Simulation summary

At the BEEF-vdW level, a (010)-oriented surface of CdGa₄Bi₄S in R3m (film thickness 8.9 Å) (remark: doubtful: it includes the strain energy of another functional's geometry) shows a specific surface energy of 0.27 J m⁻². At the SOGGA level, substitutional Pb on the Y site (site 2 of 2) in Y₂MnSnO₆ in R3 (substituted fraction x = 1/8) shows a computed largest eigenvalue gap in the neighborhood of the Fermi level of 1.156 eV and a computed E_LUMO − E_HOMO of 0.000 eV.